Computed values

In experiments on Cu3Ge (ε1 (orthorhombic), Pmmn), the work function is 4.47 eV (film, epitaxial on c-plane sapphire, twinned, average over surface, KPFM). With r2SCAN meta-GGA, we obtain for a Cu3Ge(221) slab in Pm-3m, no. 221 a work function of 4.61 eV.

Calculations on Mg2HgCdS4 in I-42m, no. 121 with r²SCAN+rVV10 yield a K0 of 61 GPa.

Calculations on In2SeS in P3m1, no. 156 with rev-vdW-DF2 yield a formation energy from the elements of -0.41 eV/atom.

With r2SCAN meta-GGA, we obtain for YRuSi in P4/nmm, no. 129 a formation energy from the elements of -0.89 eV/atom.

With r2SCAN meta-GGA, we obtain for CdZn7Se8 in F-43m, no. 216 a K0 of 63 GPa.

Calculations on Mg3In2S6 in R3, no. 146 with HSE06 hybrid DFT yield a calculated direct gap Eg^dir of 2.69 eV and a calculated band gap with SOC of 2.68 eV.

With the study of a molecule's splitting in DFT (r²SCAN, on a path from the gas that only a learned potential relaxed), we obtain for a ZnMoN2(10-10) slab in P63mc, no. 186 (remark: on (10−10)) a dissociative adsorption barrier of gas-phase H2 (r2SCAN) of 0 eV.

With r²SCAN+rVV10, we obtain for K2Sc3Te6 in C2/m, no. 12 a magnetic moment per atom of 0.00 μB/atom.

With r²SCAN+rVV10, we obtain for ScHf5N4 in C2/m, no. 12 a shear modulus of 121 GPa and a modulus of elasticity of 303 GPa.

With HSE06 hybrid DFT, we obtain for BaTm2O4 in Pnma, no. 62 (remark: 4f levels left out) a calculated electronic band gap of 4.81 eV.

Calculations on a ZrIn(101) slab in P4/mmm, no. 123 with r2SCAN meta-GGA (remark: on (101), with the saddle 0.40 eV below the gas) yield a dissociative adsorption barrier of gas-phase H2O (r2SCAN) of 0.00 eV.

Calculations on ZrAs in P213 with r2SCAN meta-GGA yield a K0 of 129 GPa.